r²SCAN predicts that a (010)-oriented surface of ZrVSe4 [Pc] (19.0 Å thin film) has an electronic density of states near the Fermi level (within about 0.2 eV) of 0.332 states/eV per atom, a spin polarisation of the electronic states near the Fermi level of 74.43 % and a largest local magnetic moment (spin contribution) of 1.651 Bohr magnetons.
When GaP0.5As0.5 (alloy, F-43m) is measured, the smallest direct gap is 2.04 eV (polycrystal, 1e+17 carriers per cm³, 300 K, electroreflectance). PBE predicts that a (11-20)-oriented surface of CuPt-ordered GaP0.5As0.5 (8.0 Å thin film) has a calculated min. direct gap of 1.019 eV.